First-principles data

a rearranged form of hydroxylated tetragonal SrTiO3(001), SrO-ended, with OH that bridge two Sr and lattice OH, after replacing 6.6 OH per nm² by Cl (1.21 nm² cell) was studied in rev-vdW-DF2//r2SCAN+rVV10 (remark: a rebuilt layer, which a real surface needn't reach), where its vacuum-level shift ΔE_vac from the unmodified surface, with the slab-interior potential as reference equals 2.46 eV.
Within rev-vdW-DF2//r2SCAN+rVV10, the half-OH, half-H terminated Ge(100)-(2×1) surface (one of each per dimer, every OH on the same side of the row) with F in place of 2.3 OH per nm² (1.28 nm² surface cell) (remark: r2SCAN+rVV10 missed its lab check on level shifts) is found to have a vacuum-level shift ΔE_vac from the unmodified surface, with the slab-interior potential as reference of 0.75 eV.
initially bare 4H-SiC(112̄0) after adsorption of 11.2 HCl per nm² (1.07 nm² surface cell) was studied in HSE06//r2SCAN+rVV10 (remark: a rebuilt layer, which a real surface needn't reach; r2SCAN+rVV10 missed its lab check on level shifts), where its vacuum-level shift ΔE_vac from the unmodified surface, with the slab-interior potential as reference equals 0.94 eV.
hydroxylated hexagonal La₂O₃(0001) (rearranged, surface OH) with 6.7 HF/nm² adsorbed (1.20 nm² surface cell) was studied in HSE06//r2SCAN+rVV10 (remark: a rebuilt layer, which a real surface needn't reach), where its vacuum-level shift ΔE_vac from the unmodified surface, with the slab-interior potential as reference equals 1.34 eV.
Within r2SCAN+rVV10, HF-modified GaN(0001) (7.6 HF adsorbed per nm², top Ga initially 75% OH-capped and 25% H₂O-capped) (1.05 nm² surface cell) (remark: a rebuilt layer, which a real surface needn't reach; the polar slab has an unscreened field; the starting surface has a lower form) is found to have a vacuum-level shift ΔE_vac from the unmodified surface, with the slab-interior potential as reference of 0.73 eV.
a rearranged bare (0001)-oriented beta-Si₃N₄ surface that has adsorbed 9.3 × 10¹⁴ HF molecules/cm² (1.50 nm² surface cell) was studied in HSE06//r2SCAN+rVV10 (remark: a rebuilt layer, which a real surface needn't reach), where its vacuum-level shift ΔE_vac from the unmodified surface, with the slab-interior potential as reference equals -0.87 eV.